First-principles data

* Cu(111) surface carrying 13.7 adsorbed fluorine atoms per nm², with no termination before adsorption, reaction F(g) → F(surface), 0.66 nm² surface cell: r²SCAN+rVV10 (remark: this method missed its lab check; a rebuilt layer, which a real surface needn't reach) mean reaction energy between zero coverage and this coverage -3.83 eV
* amorphous HfO₂ with 6.7 × 10¹⁴ OH cm⁻² originally, after conversion of 5.0 × 10¹⁴ cm⁻² of them to Cl, reaction OH(surface) + 1/2 Cl2(g) → Cl(surface) + 1/2 O2(g) + 1/2 H2(g), 1.20 nm² surface cell: rev-vdW-DF2//r²SCAN+rVV10 (remark: not checked against measurements; a rebuilt layer, which a real surface needn't reach; one patch of a glass that a learned potential made) mean reaction energy between zero coverage and this coverage 1.33 eV
* partially Cl-substituted Si(111):H (one H per top Si atom, 7.8 H nm⁻² exchanged for Cl), reaction H(surface) + 1/2 Cl2(g) → Cl(surface) + 1/2 H2(g), 1.15 nm² surface cell: rev-vdW-DF2//r²SCAN+rVV10 (remark: r2SCAN+rVV10 missed its lab check on metals) mean reaction energy between zero coverage and this coverage -1.67 eV
* Al(100) surface carrying 18.9 adsorbed chlorine atoms per nm², with no termination before adsorption, reaction HCl(g) → Cl(surface) + 1/2 H2(g), 1.27 nm² surface cell: rev-vdW-DF2//r²SCAN+rVV10 (remark: r2SCAN+rVV10 missed its lab check; a rebuilt layer, which a real surface needn't reach) mean reaction energy between zero coverage and this coverage -1.25 eV
* (0001)-oriented β-Si₃N₄ whose surface, originally holding 6.0 F and 6.0 NH per nm², has lost 0.7 N/nm² and gained 3 F for every N lost, reaction N(surface) + 3 HF(g) → 3 F(surface) + NH3(g), 1.50 nm² surface cell: HSE06//r²SCAN+rVV10 (remark: not checked against measurements; a rebuilt layer, which a real surface needn't reach) mean reaction energy between zero coverage and this coverage -2.25 eV